[TPSS] SnFBr (P2₁/m), 2D sheet, 3 monolayers: calculated band gap = 3.40 eV